formula, space group, case, method, remark, result
InZr3, P6_3/mmc, -, WC, -, heat of formation -0.3 eV atom⁻¹
Ti5NbC6, P-3m1, "ε_[0001] = -1.5%, uniaxial", PBEsol, -, V/N 10 A^3/atom
GaTi3C2 MAX phase, -, -, PBEsol, without LO-TO splitting, highest-frequency Γ mode without LO–TO splitting 673 cm-1
SrScAg5, I-4m2, -, PBEsol, -, min. optical phonon freq. at Γ (imag. as negative) 59.84 cm-1
Al3GaN2P2, Cmm2, -, MACE-MPA-0 (machine-learned potential), -, bulk modulus B0 111 GPa
NiLa2Te, R-3m, -, r2SCAN, -, V/N 30 A^3/atom
CaYC4, Cmmm, -, PET-OMat-S (machine-learned potential), -, bulk modulus B0 84 GPa
Ta2Pt, P4/nmm, -, r2SCAN, -, DOS near EF (about ±0.4 eV) 0.747 states/eV per atom; highest Gamma-point phonon wavenumber of the calculated cell 186.4 cm-1
SnLaN2I, P2_1/m, pressurized to 2 GPa, HSE06, -, a-axis lattice constant 7.650 angstrom; b-axis length 4.265 angstrom; c 7.924 angstrom; calculated density 5.908 g/cc; mean nearest-neighbour (NN) spacing 2.300 angstrom; average distance from the Sn site to its 4 nearest neighbors 2.102 angstrom
AuBr3, R-3m, -, r2SCAN, -, calculated density 5.942 g/cc; mean nearest-neighbour (NN) spacing 2.666 angstrom; a-axis lattice constant 4.131 angstrom; c 24.77 angstrom; average distance from the Au site to its 6 nearest neighbors 2.826 angstrom
Nb2PtPd, P4/mmm, -, PET-OMat-S (machine-learned potential), -, min. optical phonon freq. at Γ (imag. as negative) 98.66 cm-1
OsNaCsO4, I-4, biaxially strained by -0.5% in the (100) plane, PBEsol, -, V/N 23 A^3/atom
RaSrSe2, R-3m, -, PBEsol, -, single-crystal elastic constant C33 65.41 GPa; single-crystal elastic constant C44 32.71 GPa; νH 0.257; isotropic aggregate VP 3.537 km s⁻¹; polycrystalline shear wave velocity 2.022 km s⁻¹; Debye temperature from elastic wave velocities 206.7 K
PbGe4O9, C2, -, PBEsol, -, heat of formation -1.6 eV atom⁻¹
Bi2Sb4O8Te, P-1, -, r2SCAN, -, min. optical phonon freq. at Γ (imag. as negative) 35.79 cm-1
NiTaP, P6_3/mmc, -, SCAN, -, DOS near EF (about ±0.2 eV) 0.296 states/eV per atom